Simulation summary

Q: What does PBEsol give for thortveitite (scandium disilicate) [C2/m]?
A: The ⟨dNN⟩ (Sc site, 6-fold coordination) is 2.117 Å.